Computed values

* wurtzite AlN with Y on 16.7% of the cation sites, (0001) film at 0% biaxial strain, one quasi-random Al40Y8N48 cell, single domain: DFT (r2SCAN) (remark: not checked against measurements) piezoelectric stress constant e33 1.74 C m⁻², piezoelectric stress constant e31 -0.72 C m⁻², piezoelectric stress constant e15 -0.38 C m⁻², e31,eff of a substrate-clamped thin film -1.41 C m⁻²